When interstitial O near the interface of SiO2 on Si0.5Ge0.5(001) strained to Si (0.8 Å from interface 2 inside Si0.5Ge0.5, charge-dependent bonding: 2 Si at 0, 2 Si at -2) is calculated with HISS (remark: one site in one model; one charge is only metastable; its rebonding leaves an atom further out short of a bond; its depth differs with its charge; the same calculation in HSE06 missed its lab check), the -1/-2 trap level above the Si0.5Ge0.5 valence band edge is 1.07 eV.